First-principles data

crystal  case  theory  remark  result
an O vacancy with added H near the interface of SiO2 on Si0.75Ge0.25(001) strained to Si  5.6 Å into the amorphous SiO2 from interface 1  HSE06  one site in one model; one charge is only metastable; this method missed its lab check  thermodynamic charge-state transition energy (0/-1) from the valence band top of Si₀.₇₅Ge₀.₂₅ 1.53 eV
B on Si's site with added H near the interface of pseudomorphic Si0.75Ge0.25 on Si(001)  7.5 Å into the Si from interface 1  r2SCAN  one site in one model; one charge is only metastable; the passivant doesn't stay bonded at the defect; the same calculation in HSE06 missed its lab check  thermodynamic charge-state transition energy (0/-1) from the valence band top of Si₀.₇₅Ge₀.₂₅ 1.41 eV; thermodynamic charge-state transition energy (0/-2) from the valence band top of Si₀.₇₅Ge₀.₂₅ 0.84 eV